DFT results

compound; space group; functional; result
NaBiHgF6; P3; DFT-r2SCAN; "field gradient Vzz (Na) 1.34 ×10²¹ V/m²; field gradient's asymmetry (Na) 0.00; quadrupole coupling size (Na) 3.37 MHz; highest NQR line (Na) 1.68 MHz; field gradient Vzz (Bi) 3.43 ×10²¹ V/m²; field gradient's asymmetry (Bi) 0.00"
AuLi₁₀N₃; #187; DFT-r2SCAN; "field gradient Vzz (N) -1.41 ×10²¹ V/m²; field gradient's asymmetry (N) 0.39; quadrupole coupling size (N) 0.695 MHz; highest NQR line (N) 0.590 MHz"
CdCs₄F₁₂Ni₃; #166; r2SCAN+U; "field gradient Vzz (Cd) 2.08 ×10²¹ V/m²; field gradient's asymmetry (Cd) 0.01"
Bi₂Eu₃Na₃Sb; #189; r2SCAN+rVV10; "field gradient Vzz (Na) 0.32 ×10²¹ V/m²; field gradient's asymmetry (Na) 0.90; quadrupole coupling size (Na) 0.809 MHz; highest NQR line (Na) 0.456 MHz; field gradient Vzz (Eu) 8.50 ×10²¹ V/m²; field gradient's asymmetry (Eu) 0.09"